Calculated properties

[transition-state theory on ωB97M-V//r2SCAN+rVV10] SiOCH model surface of methylated a-SiO2 (2.8 Si-CH3/nm², 1.4 OH/nm²), tricarbonyl(cycloheptatriene)molybdenum adsorbed, 1.45 nm² surface unit cell (remark: not checked against measurements; one patch of a glass that a learned potential made; the slab may have a lower form): Arrhenius activation energy of molecular desorption (250 °C) = 0.74 eV, log10 of the rate constant of molecular desorption in s⁻¹ (150 °C) = 9.7, log10 of the rate constant of molecular desorption in s⁻¹ (250 °C) = 11.4, log10 of the rate constant of molecular desorption in s⁻¹ (350 °C) = 12.5